DFT results

When the band of the symmetric Si-Cl stretch of Cl bonded to Si (one mode per cell) at the reacting site after the step SiH2Cl2(g) → SiHCl2* + H* (at the two atoms of one dimer (bare Si and bare Ge)) on clean Si(001)-2×1 (2.4 nm² cell) is calculated with rev-vdW-DF2 (remark: not checked against measurements; the product may have lower forms), the infrared intensity (per cell, field normal to the surface) is 36 km/mol.
When the band of the N-H stretch of hydrogen-bonded NH bonded to Hf and Si (one mode per cell) at the reacting site after the step N-H* + Hf(MeCp)2Me(OMe) → N-Hf(MeCp)2(OMe)* + CH4 on β-Si3N4(0001) with 6.0 NH2 and 6.0 NH per nm² (1.5 nm² cell) is calculated with rev-vdW-DF2 (remark: not checked against measurements; the product may have lower forms), the infrared intensity (per cell, field normal to the surface) is 66 km/mol.
When the band of the C-N stretch of N bonded to C and Mo (mixed with the skeletal bend at C bonded to three C and N; Mo-N stretch of N bonded to C and Mo; one mode per cell) at the reacting site after the step O-H* + Mo(NtBu)2(NMe2)2 → O-Mo(NtBu)2(NMe2)* + HNMe2 on α-cristobalite SiO2(101) with 4.9 single silanols per nm² (1.6 nm² cell) is calculated with DFT-PBEsol (remark: not checked against measurements; the product may have lower forms; rough, from few k-points), the infrared intensity (per cell, summed over both in-plane directions) is 210 km/mol.